First-principles data

Calculations on Ca2Mg2AgAu3Zn2 [C2] with BEEF-vdW yield a N(E) within ~0.4 eV of EF of 0.447 states/eV per atom and a mixing energy relative to CaMgAu2Zn and CaMgAg2Zn in the I-4m2 structure of -1.469 meV per atom. Calculations on LiSbO2 [C2/c] with vdW-DF2 yield an atomic volume of 17.2 Å³ per atom.